DFT results

NaLaGa4S8 (Fddd), Tb on Na's site by r²SCAN with HSE06 band edges (remark: further charges may be stable) → unpaired electrons outside 4f shells (charge +2) 0.00, unpaired electrons outside 4f shells (charge +1) 1